r2SCAN meta-GGA predicts that Fe-57 Moessbauer spectrometry of Ta4FeNi [#97] has a Fe isomer shift δ (vs. α-Fe) of -0.50 mm/s, an electric quadrupole splitting at the iron nucleus of -0.05 mm/s, a Vzz(Fe) of -0.29 ×10²¹ V/m² and a quadrupole asymmetry parameter for iron of 0.00.
r2SCAN meta-GGA predicts that Fe-57 Moessbauer spectrometry of FeB2 [#62] has a Fe isomer shift δ (vs. α-Fe) of 0.01 mm/s, an electric quadrupole splitting at the iron nucleus of -0.29 mm/s, a Vzz(Fe) of -1.60 ×10²¹ V/m² and a quadrupole asymmetry parameter for iron of 0.81.